Calculated properties

crystal	system	functional	remark	ΔE(5 → 1, threefold site) for segregation between atomic layers (negative if favourable) [eV]	segregation energy E_seg in the third atomic layer relative to the fifth (negative if favourable) [eV]
H-terminated GaN(000-1)	neutral S atom on N's site, 0.75 ML H coverage, 1.05 nm² surface cell	HSE06-D3(BJ)//r2SCAN+rVV10	r2SCAN+rVV10 missed its lab check; its electronic state is in doubt; the polar slab has an unscreened field	-1.63	-0.14